Calculated properties

We ran rev-vdW-DF2 on adsorbed WF on W(110) and found that its shortest adsorbate-surface W-W bond length is 2.52 Å and its W–F bond length in the adsorbate is 1.89 Å.